Computed values

| Compound | Space group | Method | Remark | Energy of mixing from GeO2 and SnO2 in the R32 structure [meV/atom] |
|---|---|---|---|---|
| SnGe2O6 | C2, No. 5 | optB86b-vdW | doubtful: it includes the strain energy of another functional's geometry | -5.764 |